{"formula": "CdSn2Te3", "sg": "I4/mmm", "xc": "r²SCAN", "density of states N(E) averaged over approximately E_F ± 0.2 eV [states/eV per atom]": 0.161}